[DD-RSH-CAM] zircon-type ZrSiO4, barium replacing silicon (BaSi): distance from the Ba atom to its nearest neighbour, O (charge +3) = 2.37 Å, displacement of the Ba atom from the lattice site (charge +3) = 0.94 Å, distance from the Ba atom to its nearest neighbour, O (charge +1) = 2.31 Å, displacement of the Ba atom from the lattice site (charge +1) = 0.81 Å, distance from the Ba atom to its nearest neighbour, O (charge 0) = 2.29 Å, displacement of the Ba atom from the lattice site (charge 0) = 0.84 Å
[HSE06-D3(BJ)//r2SCAN+rVV10] otherwise clean Ge(001)-2×1, reaction Si2H5* → SiH2* + SiH3* (decomposition of an adsorbed fragment; the group's SiH3 moves to a surface Ge atom that is bonded to its site, and its Si atom bonds to a surface Ge atom that is bonded to its site) at neighbouring atoms of two dimers in one row (Ge-Si2H5 and Ge-H), 2.56 nm² cell (remark: not checked against measurements): reaction energy (to the product, at the best site found) = -0.25 eV
[G0W0@r2SCAN + r2SCAN relaxation energies] normal spinel Al2MgO4, selenium replacing oxygen (SeO) (remark: the host's gap may be too narrow; not converged with the cell's size; not checked against measurements): transition level above valence band (+1/0) = 2.81 eV
[G0W0@ωB97X-D3(BJ)//ωB97X-D3(BJ)] gaseous nHexNH2, name: hexylamine: binding energy of occupied level 7 (counted from the highest, with levels of like energy grouped) = 13.3 eV, binding energy of occupied level 8 (counted from the highest, with levels of like energy grouped) = 13.7 eV, binding energy of occupied level 9 (counted from the highest, with levels of like energy grouped) = 14.2 eV, binding energy of occupied level 10 (counted from the highest, with levels of like energy grouped) = 14.8 eV, binding energy of occupied level 11 (counted from the highest, with levels of like energy grouped) = 15.2 eV, binding energy of occupied level 12 (counted from the highest, with levels of like energy grouped) = 15.7 eV
[optB88-vdW//rev-vdW-DF2] CH3C-covered Al/Ru-terminated RuAl(110), A = 1.01 nm² (remark: not checked against measurements): mean formation energy per adsorbate (8.9 per nm², against CH4(g) and H2(g)) = 1.62 eV, mean formation energy per adsorbate (9.9 per nm², against CH4(g) and H2(g)) = 1.84 eV
[r2SCAN] amorphous In-Ga oxide (In:Ga = 1:1), 12 non-hydroxyl O atoms (those within 4 Å of the defect) at interstitial H (charge +1; as a hydroxyl; nearest metals Ga at 2.5 Å, In at 2.6 Å, Ga at 2.6 Å, Ga at 2.7 Å and In at 2.8 Å) (remark: not checked against measurements; a learned potential made the glass; includes a lasting rearrangement of the glass; without the cell's charged background, about 0.2 eV higher per unit of positive charge): mean initial-state O 1s binding-energy shift (relative to the same atoms without the defect) = 0.16 eV
[PBEsol ΔSCF on HSE06+D3(BJ) geometries] amorphous Al2O3 on monolayer MoS2, Mo atom (bonded to 5 S at 2.36 to 2.38 Å; 2.3 Å from the defect's centre; 3.0 Å into the monolayer MoS2 from the other interface) at an S vacancy (charge -1; spin moment 1 μB; 1.6 Å into the monolayer MoS2 from the interface) in a stack (remark: atoms' shifts narrowly missed their lab check; one small model of the interface; includes a move of the unpaired electrons, which photoemission may not show): final-state (screening) part of the Mo 3d shift (relative to the mean line inside the monolayer MoS2 without the defect) = -0.20 eV
[DD-r2SCAN] polar orthorhombic HfO2 (Pca21, no. 29), aluminum–titanium complex (AlHf–TiHf), lowest-energy configuration for each charge state (remark: the pair may not be bound; not checked against measurements): relaxation volume (charge -3, Fermi level at the valence band top) = 3.7 Å³, relaxation volume (charge -3, Fermi level at the conduction band bottom) = -1.8 Å³
[PW6B95-D3(BJ)//ωB97X-D3(BJ)] the gas-phase protolysis SiH(N(CH3)2)3 + CH3SH → Si(N(CH3)2)3(SCH3) + H2: reaction enthalpy at 298 K = -60.5 kJ/mol
[ωB97X-D3(BJ)] product complex (PC) for the ligand exchange IrF6(g) + In(CH3)3(g) → Ir(CH3)F5(g) + In(CH3)2F(g), spin quartet: Ir-F distance (bond that the reaction breaks) = 4.27 Å, Ir-F Mayer bond order (bond that the reaction breaks) = 0.00, In-C distance (bond that the reaction breaks) = 4.98 Å, In-C Mayer bond order (bond that the reaction breaks) = 0.00, Ir-C distance (bond that the reaction forms) = 2.02 Å, Ir-C Mayer bond order (bond that the reaction forms) = 1.02
[transition-state theory on HSE06-D3(BJ)//r2SCAN+rVV10] β-Si3N4(10-10) with 4.5 NH2 and 4.5 NH per nm², etch step (*N)3SiF + HCl(g) → (*N)2SiClF + *NH (HCl breaking the Si-N back bond), 1.32 nm² cell (remark: r2SCAN+rVV10 missed its lab check on barriers; a higher saddle may lie on the way; a proton is already shared or passed in the adsorbed state): log10 of the rate constant of crossing the barrier in s⁻¹ (from the adsorbed state, 25 °C) = -24.6, log10 of the rate constant of crossing the barrier in s⁻¹ (from the adsorbed state, 250 °C) = -8.7, log10 of the rate constant of crossing the barrier in s⁻¹ (from the adsorbed state, 600 °C) = -0.1
[r2SCAN] amorphous oxide of In and Zn in the atomic ratio 1:2, O atom (bonded to 1 In and 3 Zn; 3.14 Å from the defect) at an O vacancy (charge 0; the missing O was bonded to 3 Zn; nearest metals Zn at 1.5 Å, Zn at 1.7 Å, Zn at 1.7 Å, Zn at 2.9 Å and Zn at 3.2 Å) (remark: such values missed their lab check; a learned potential made the glass): quadrupole coupling C_Q of ¹⁷O = 1.05 MHz, field-gradient asymmetry η = 0.65